Task: estimate the HSE06-D3(BJ)//r2SCAN+rVV10 result for the etch step (*O)2Si(OH)2 + H2O(g) → (*O)Si(OH)3 + *OH (H2O breaking the Si-O back bond; once the site has reacted with 1 H2O) on amorphous SiO2 surface with a coverage of 4.1 OH/nm² (scission of the 1.63 Å bond at the Si with starting Si-O bonds of 1.61, 1.63, 1.63 and 1.63 Å, in-plane cell area 1.45 nm²) (remark: not checked against measurements; one patch of a glass that a learned potential made; one site of one small amorphous model; the surface is metastable, as it has a lower form).
Answer: adsorption energy of the pre-reaction complex (negative if exothermic) -0.72 eV, reaction energy from separated reactants to product -0.18 eV and reaction energy at the most favourable site found (product relative to separated reactants) -0.34 eV

Q: What does RPBE//r2SCAN+rVV10 give for the reaction SiHCl3(g) → SiHCl2* + Cl* (dissociative adsorption) at the two atoms of one dimer (bare Ge and bare Ge) on otherwise Cl-covered Ge(001)-2×1 (2.56 nm² cell) (remark: not checked against measurements)?
A: The precursor-state adsorption energy before reaction (negative = bound) is 0.14 eV and the reaction energy relative to the separated reactants is -0.04 eV.